DFT results

## As_Ga near the Al₂O₃/cation-terminated In₀.₅Ga₀.₅As(001) interface, 0.6 Å into the In0.5Ga0.5As from interface 1, the upper cation-terminated (001) face of In0.5Ga0.5As against Al2O3, at a site bonded to 2 As + 2 O
HSE06 results
remark: one site in one model; one charge is only metastable; this method missed its lab check
ε_vert(-2→-1) − E_VBM(In₀.₅Ga₀.₅As): 1.33 eV
ionic relaxation energy in charge state -1 after a vertical transition from charge state -2: 0.28 eV
ΔQ = (Σ mi ΔR_i²)^½ between charge states -1 and -2: 4.7 amu^½ Å